Task: estimate the PBEsol+SOC result for a (101̄0)-oriented surface of hexagonal La₃FeAl₃Si₂ (P6̄2m) (slab thickness = 6.1 Å).
Answer: work function 2.90 eV

Q: What does DFT-PBEsol give for a (100) film of Hf4Ru3Ir (about 11 Å thick ({110} on the underlying cubic axes), with Co for the outermost Ru)?
A: The work function is 4.20 eV.

Task: estimate the DFT-PBEsol result for a (100)-oriented surface of tetragonal NdIr₂Ge₂ (P4/nmm) (slab thickness = 4.2 Å).
Answer: work function 4.22 eV

Q: What does DFT-PBEsol give for a (010)-oriented surface of orthorhombic CoPd₃Ni₃ (Imm2) (slab thickness = 8.9 Å)?
A: The work function is 4.98 eV.

Q: What does DFT-HSE06 give for the (111) surface of RhIn2 (Fm-3m) (3.6 Å film)?
A: The work function is 4.14 eV.

Q: What does DFT-r2SCAN give for a (110)-oriented surface of cubic MgIrCoAl (F4̄3m) (slab thickness = 8.4 Å) (remark: doubtful)?
A: The work function is 4.27 eV.

Q: What does DFT (LDA) give for a (010)-oriented slab of TaW₂Mo (roughly 11 angstroms thick, using the ordered phase's crystallographic axes, outermost molybdenum atoms replaced by ruthenium)?
A: The work function is 4.87 eV.

Q: What does DFT-r2SCAN give for the (100) surface of CaRhPtGa2 (P4/nmm) (4.2 Å film)?
A: The work function is 3.90 eV.

Task: estimate the DFT-PBEsol result for the (10-11) surface of Pd6Ga8Al (R-3) (11.7 Å film).
Answer: work function 4.45 eV

Q: What does BEEF-vdW give for the (10-11) surface of Sr4In2Ga (R-3m) (9.5 Å film)?
A: The work function is 2.94 eV.

Q: What does DFT-PBEsol give for a (100)-oriented surface of tetragonal Pt₂NiZn (I4/mmm) (slab thickness = 5.8 Å)?
A: The work function is 5.23 eV.

Task: estimate the DFT-HSE06 result for a (110)-oriented surface of cubic Ba₂As (Fm3̄m) (slab thickness = 13.6 Å).
Answer: work function 2.39 eV

Q: What does r²SCAN+D3(BJ) give for the (100) surface of MoRh4Pt4 (I4/mmm) (8.2 Å film)?
A: The work function is 5.17 eV.

Q: What does optB88-vdW give for a (110)-oriented surface of tetragonal TiPt₂Cu (P4/mmm) (slab thickness = 4.6 Å)?
A: The work function is 4.97 eV.

Q: What does HSEsol give for a (110) film of Ti3W2Zn (about 9 Å thick)?
A: The work function is 4.88 eV.

Task: estimate the r²SCAN+SOC result for a (001)-oriented surface of monoclinic Sc₃Hf₂N₄ (C2/m) (slab thickness = 13.4 Å).
Answer: work function 3.71 eV

Task: estimate the vdW-DF3-opt2 result for a (100)-oriented slab of Ca₃Mg₂Zn₂ (roughly 11 angstroms thick, using the ordered phase's crystallographic axes, outermost magnesium atoms replaced by indium).
Answer: work function 3.68 eV

Q: What does DFT-PBEsol give for the (001) surface of In8Sn (I4/mmm) (7.5 Å film)?
A: The work function is 4.04 eV.

Task: estimate the DFT-PBEsol result for a (001)-oriented surface of tetragonal ScTiSi (P4/nmm) (slab thickness = 7.2 Å).
Answer: work function 3.16 eV

Task: estimate the DFT-HSE06 result for a neutral Ta-on-Zr antisite in a sheet of Zr₂TaSe₆ (calculated in a cell of 36 atoms).
Answer: work function 5.10 eV

Task: estimate the DFT-HSE06 result for a (100)-oriented surface of tetragonal CaGa₂Al₂ (P4/nmm) (slab thickness = 8.6 Å).
Answer: work function 3.92 eV

Q: What does DFT-r2SCAN give for a (100)-oriented slab of YPd₂Ga (around 7 angstroms thick, outermost gallium swapped out for indium)?
A: The work function is 4.35 eV.

Task: estimate the DFT-HSE06 result for a (100)-oriented surface of tetragonal HfPt₇ (I4/mmm) (slab thickness = 9.9 Å).
Answer: work function 5.09 eV

Q: What does DFT-HSE06 give for a (100)-oriented surface of tetragonal Mg₂Zn₂Al (P4/mbm) (slab thickness = 16.5 Å)?
A: The work function is 3.66 eV.